## Cs$_2$Ag$_2$Cd$_2$Te$_3$Se (space group C2, #5)
DFT-PBEsol results
remark: without LO-TO splitting
ω$_{max}$(Γ): 158 cm-1